amorphous gallium zinc oxide with an atomic Ga:Zn ratio of 2:1, Ga atom (neighbours O at 1.84, 1.86 and 1.87 Å; H at 1.60 Å; nearest metal Zn at 3.06 Å; 1.6 Å from the defect) at an O vacancy holding one H (charge 0; as H on metal; the missing O was bonded to 2 Ga and 1 Zn; nearest metals Ga at 1.8 Å, Ga at 2.0 Å, Zn at 2.4 Å, Ga at 3.6 Å and Ga at 3.6 Å) by r2SCAN meta-GGA (remark: not checked against measurements; a learned potential made the glass; it may ionize in a larger cell; this method's Ga and In couplings were 30 to 70% too small in two measured radicals; the isotropic part lacks core polarization; this form is never the stable one in HSE06) => Ga-69 isotropic HFCC 700 MHz, principal ⁶⁹Ga hyperfine coupling constant of smallest magnitude 679 MHz, principal value of A(⁶⁹Ga) with the second-largest magnitude 679 MHz, gallium-69 principal hyperfine parameter A of largest magnitude 741 MHz
a-Ga<sub>2</sub>O<sub>3</sub>, Ga atom (neighbours O at 1.84, 1.86, 1.86, 1.94 and 2.10 Å; nearest metal Ga at 2.87 Å; 4.7 Å from the defect) at an O vacancy with one H 2.9 Å away (charge 0; as H on metal; the missing O was bonded to 3 Ga; the metals nearest to the vacant site are Ga at 1.4 Å, Ga at 1.8 Å, Ga at 2.6 Å, Ga at 3.4 Å and Ga at 3.5 Å) by LAK on r2SCAN geometries (remark: not checked against measurements; a learned potential made the glass; the isotropic part lacks core polarization; this form is never the stable one in HSE06) => Ga-69 isotropic HFCC 58.8 MHz, principal ⁶⁹Ga hyperfine coupling constant of smallest magnitude 55.9 MHz, principal value of A(⁶⁹Ga) with the second-largest magnitude 56.0 MHz, gallium-69 principal hyperfine parameter A of largest magnitude 64.5 MHz
melt-quenched amorphous InGaZnO<sub>4</sub> (quench rate 3 K/ps), Ga atom (neighbours O at 1.81, 1.93, 1.99 and 2.32 Å; H at 1.68 Å; nearest metal Zn at 3.10 Å; 1.68 Å from the defect) at an O vacancy holding one H (charge 0; as H on metal; the missing O was bonded to 3 Ga; nearest metals Ga at 1.7 Å, Ga at 1.9 Å, Ga at 2.2 Å, Ga at 3.0 Å and Zn at 3.4 Å) by r2SCAN meta-GGA (remark: not checked against measurements; a learned potential made the glass; this method's Ga and In couplings were 30 to 70% too small in two measured radicals; the isotropic part lacks core polarization; this form is never the stable one in HSE06) => Ga-69 isotropic HFCC 470 MHz, principal ⁶⁹Ga hyperfine coupling constant of smallest magnitude 441 MHz, principal value of A(⁶⁹Ga) with the second-largest magnitude 442 MHz, gallium-69 principal hyperfine parameter A of largest magnitude 526 MHz
amorphous gallium zinc oxide with an atomic Ga:Zn ratio of 5:1, Ga atom (neighbours O at 1.88, 1.92, 1.96 and 1.97 Å; H at 1.68 Å; nearest metal Zn at 2.78 Å; 1.68 Å from the defect) at an O vacancy with one H 2.3 Å away (charge 0; as H on metal; the missing O was bonded to 3 Ga; the metals nearest to the vacant site are Ga at 1.8 Å, Ga at 2.0 Å, Ga at 2.2 Å, Ga at 3.1 Å and Zn at 3.4 Å) by LAK on r2SCAN geometries (remark: not checked against measurements; a learned potential made the glass; the isotropic part lacks core polarization; this form is never the stable one in HSE06) => Ga-69 isotropic HFCC -56.7 MHz, principal ⁶⁹Ga hyperfine coupling constant of smallest magnitude -46.7 MHz, principal value of A(⁶⁹Ga) with the second-largest magnitude -61.0 MHz, gallium-69 principal hyperfine parameter A of largest magnitude -62.4 MHz